First-principles data

DD-RSH-CAM predicts that an Au-for-C substitution in 4H-SiC [P63mc, hexagonal] (Wyckoff 2b site, 4-fold coordinated by Si, mean neighbour distance 1.88 Å) has a nearest-neighbor Au-Si distance (charge state 0) of 2.24 angstrom, an Au off-site displacement, q = 0 of 0.13 angstrom, a nearest-neighbor Au-Si distance (charge state -1) of 2.23 angstrom and an Au off-site displacement, q = -1 of 0.12 angstrom.